Calculated properties

When Mn2Fe3Ge (I41/amd) is calculated with r²SCAN, the Mn 3d orbital occupancy per atom is 5.7, the normalized first moment of the occupied Mn 3d projected density of states about E_F is -2.78 eV, the Fe 3d orbital occupancy per atom is 6.8, the normalized first moment of the occupied Fe 3d projected density of states about E_F is -2.66 eV, the Ge 4s orbital occupancy per atom is 1.5 and the normalized first moment of the occupied Ge 4s projected density of states about E_F is -9.90 eV. We ran r2SCAN+U+rVV10 on Cl2 Cr1 F2 In2 (#2) and found that its effective mass of electrons is 0.88 mₑ.